Calculated properties

Calculations on a Si dangling bond with three C neighbors and an added H atom near the 4H-SiC(11̄00)/SiO₂ interface (0.3 Å into the 4H-SiC from interface 1) with HISS (remark: one site in one model; shallow levels aren't counted; a lower structure may be missing) yield a thermodynamically stable charge state over the entire 4H-SiC band gap of 0.00 e.

Calculations on a N_O-Al_Hf pair in HfZrO₄ (HZO) (space group Pc) (ordered alloy, ground-state structure in each charge state) with r²SCAN (remark: the supercell may bias an open shell's anisotropy; not checked against measurements) yield a strain derivative of the defect formation energy, dE_f/dε, for biaxial tension in the (001) plane, q = +1, EF at the VBM of -19 meV/% and a dE_f/dε (uniaxial stress ∥ [100], tensile ε > 0, q = +1, EF = E_VBM) of 0 meV/%.

Calculations on cyclo[CCCCHCHCH]* → CCHCHCHCC* on Al-terminated Al₃Ti(110) with harmonic transition-state theory on rev-vdW-DF2 (remark: this method missed its lab check on barriers; the saddle has no imaginary mode on a rigid slab) yield a base-10 logarithm of the forward reaction rate constant in s⁻¹ at 200 °C of 0.6, a base-10 logarithm of the forward reaction rate constant in s⁻¹ at 300 °C of 2.8, a base-10 logarithm of the forward reaction rate constant in s⁻¹ at 400 °C of 4.3 and a log10(k_rev/s⁻¹) at 300 °C of 7.3.

With r²SCAN with semicore states, we obtain for an In atom (bonded to 5 O at 2.03 to 2.29 Å) in amorphous In2O3 (defect-free, quenched sample 2) (remark: such values missed their lab check, which had only other elements; a learned potential made the glass) an indium-115 quadrupolar coupling C_Q of 294 MHz.

With PBE0-D3(BJ)//ωB97X-D3(BJ), we obtain for the MoCl₃(OH) + Cl⁻ channel of DEA to gaseous MoCl₄(OH) (remark: not checked against measurements) a thermochemical threshold Eth(0 K) of -1.29 eV.

Calculations on the ligand transfer F* + Si(CH3)3(NMe2) → NMe2* + SiF(CH3)3, which hands NMe2 to a top Al atom (originally bonded to 3 O and 3 F) on fluorinated α-Al₂O₃(0001) with 15.3 F/nm² (lateral cell area of 1.37 nm²) with r²SCAN+rVV10 (remark: this method missed its lab check on barriers; a higher saddle may lie on the way; a surface atom is also pulled from its site) yield a barrier height measured from the adsorbed state of 2.54 eV, a TS energy relative to separated reactants of 2.05 eV and a backward barrier from the adsorbed product state of 0.50 eV.

With LAK on r²SCAN geometries, we obtain for an O atom (bonded to 2 In and 2 Zn; 2.65 Å from the defect) at an O vacancy holding one H (charge -1; as H on metal; the missing O was bonded to 1 In, 2 Ga and 1 Zn; nearest metals Ga at 2.0 Å, Zn at 2.0 Å, Ga at 2.2 Å, In at 2.4 Å and Zn at 3.3 Å) in amorphous InGaZnO4 (remark: such values missed their lab check; a learned potential made the glass; it may ionize in a larger cell; metals trap two of the electrons, and in HSE06 such forms are almost never as stable as charge +1) a C_Q (e²qQ/h) of ¹⁷O of -2.62 MHz.

With r²SCAN + T-matrix and Boltzmann transport, we obtain for the point defect Re_Ge in diamond-cubic germanium (space group Fd3̄m) (-1 charge state, 1 × 10²⁰ defects per cm³, excluding phonon scattering by free carriers) (remark: this method missed its lab check on dopants that give free carriers) a mean phonon relaxation rate due to defect scattering at 0.5 THz of 0.039 ns⁻¹, a mean phonon relaxation rate due to defect scattering at 1 THz of 0.86 ns⁻¹, a mean phonon relaxation rate due to defect scattering at 1.5 THz of 9.9 ns⁻¹, a mean phonon relaxation rate due to defect scattering at 2 THz of 73 ns⁻¹, a mean phonon relaxation rate due to defect scattering at 3 THz of 43 ns⁻¹ and a mean phonon relaxation rate due to defect scattering at 4 THz of 14 ns⁻¹.

With r²SCAN + a Boltzmann size-effect model, we obtain for PtCd (space group P4/mmm) ((111) top surface, current along [1-10], single crystal with fully diffuse surfaces) (remark: not checked against measurements; its bulk resistivity comes from a calculation that missed its lab check) a film resistivity ρ at t = 5 nm, T = 295 K of 13.6 μΩ·cm, a film resistivity ρ at t = 10 nm, T = 295 K of 9.49 μΩ·cm and a film resistivity ρ at t = 20 nm, T = 295 K of 7.12 μΩ·cm.

With PBE0-D3(BJ), we obtain for the gas-phase reaction Ru(CH3)Cp(CO)2 → Ru(CH3)Cp(CO) + CO (remark: the same calculation in ωB97M-V missed its lab check) a molar enthalpy of reaction at 298 K of 223.2 kJ mol⁻¹ and a reaction entropy ΔS at T = 298 K and p = 1 bar of 168 J/(mol K).

With rev-vdW-DF2//r²SCAN+rVV10, we obtain for the reaction N-H* + MoCp2H2 → N-MoH2(C5H5)* + CpH (MoCp2H2 = bis(cyclopentadienyl)dihydridomolybdenum) on NH₂/NH-terminated amorphous Si₃N₄ (4.3 NH₂/nm², 4.3 NH/nm²) (lateral cell area: 1.16 nm²) (remark: r2SCAN+rVV10 missed its lab check on barriers; its edge-sharing tetrahedra may be unusually reactive; one patch of a glass that a learned potential made; the slab has a lower form) a barrier height measured from the adsorbed state of 2.12 eV and a TS energy relative to separated reactants of 1.36 eV.

With r²SCAN+rVV10//rev-vdW-DF2, we obtain for CNCNC on Ni(111) (remark: the same calculation in rev-vdW-DF2 missed its lab check) a formation energy relative to CH₄(g), NH₃(g) and H₂(g) of 7.60 eV.

With B2GP-PLYP-D3(BJ)//ωB97X-D3(BJ), we obtain for the gas-phase dissociative electron attachment e⁻ + CuF → Cu⁻ + F (remark: not checked against measurements) a thermochemical threshold Eth(0 K) of 3.06 eV.

Calculations on an isolated pair of neutral Mn and Cs atoms (lowest electronic state found, head-on collision, by centre-of-mass energy) with scalar-relativistic MP2 (remark: not checked against measurements; less sure, as one determinant describes the pair poorly) yield a r_min(E = 3 eV) of 2.213 angstrom.

Calculations on the point defect Sn_Al in AlSb (aluminum antimonide) (space group F4̄3m) with r²SCAN+rVV10 with HSE06 band edges (remark: a further charge may be stable; this method missed its lab check) yield a most positive stable charge of 1 e and a lowest stable net charge of 0.00 e.

With RPBE//r²SCAN+rVV10, we obtain for the reaction GaCH3(g) + NH2* → NH(GaH(CH3))* (insertion in a surface bond) at a surface Ga atom on otherwise H-covered GaN(0001) (H on three top atoms in four, a neighbouring Ga bears H, 1.05 nm² cell) (remark: not checked against measurements; a higher saddle may lie on the way; the surface rearranged as it relaxed) a ΔE‡ (from the adsorbed state) of 2.35 eV, a transition state energy with respect to the isolated reactants of 0.26 eV and an activation energy for the back reaction of 1.47 eV.